Mo(110) (clean surface), reaction MoCl5 → MoCl4* + Cl* at a full inhibitor layer of methanethiol (bound by MeSH → CH3S* + ½ H2; 7.8 per nm²), less one molecule per cell,, 1.54 nm² surface unit cell / r2SCAN+rVV10 (remark: not checked against measurements; the inhibitors move aside, over an unknown barrier) / energy change of reaction from isolated reactants to adsorbed products: -2.03 eV
elementary step CH<sub>3</sub>NC(CH<sub>2</sub>)O* + O* → CH<sub>3</sub>NC(CH)O* + OH* on Ru(10-11) / optB88-vdW//rev-vdW-DF2 (remark: not checked against measurements) / reaction energy relative to isolated adsorbed species, without coadsorbate interactions: 0.43 eV
α-cristobalite SiO<sub>2</sub>(101) surface with 4.9 single silanols/nm², etch step (*O)Si(CH3)3 + HF(g) + NH3(g) → *OH + NH3(g) + SiF(CH3)3(g) (HF breaking the last Si-O back bond, with NH3 as the proton's relay), 1.63 nm² supercell / rev-vdW-DF2//r2SCAN+rVV10 (remark: not checked against measurements; other bonds change too) / energy of reaction for infinitely separated reactants and products: -0.03 eV / ΔE<sub>rxn</sub> from isolated reactants to adsorbed products (before desorption): -1.14 eV / ΔE<sub>des</sub> for removal of both gas-phase products: 1.11 eV